Computed values

(0001) Mg4PdZn2 surface (No. 166), 7.2 Å film by DFT (PBEsol) → γ_surf 0.82 J m⁻²
Ag (elemental silver) (No. 225), (311) facet, 7.3 Å film by DFT (PBEsol) → γ_surf 1.17 J m⁻²; vs measured: Ag (Fm-3m): mean surface energy = 1.14 J/m²
RhZn2Al6 (P-62m), (10-10) surface, 6.1 Å film by r2SCAN+D3(BJ)-ATM → γ_surf 1.14 J m⁻²
(110) MgRuIrGe surface (No. 216), 8.5 Å film by DFT (LDA) (remark: doubtful: it includes the strain energy of another functional's geometry) → γ_surf 2.00 J m⁻²
(100) In2Ga3AsSb4 surface (No. 44), 8.7 Å film by HSE03 (remark: doubtful: it includes the strain energy of another functional's geometry) → γ_surf 0.44 J m⁻²
(010) MnFeB2 surface (No. 38), 5.8 Å film by hybrid DFT (HSE06) (remark: doubtful: it includes the strain energy of another functional's geometry) → γ_surf 2.99 J m⁻²
(100) BaPdInSn2 surface (No. 107), 9.7 Å film by HISS (remark: doubtful: it includes the strain energy of another functional's geometry) → γ_surf 0.69 J m⁻²
Ni7Cu2 (P-62m), (10-10) surface, 11.7 Å film by BEEF-vdW (remark: doubtful: it includes the strain energy of another functional's geometry) → γ_surf 1.64 J m⁻²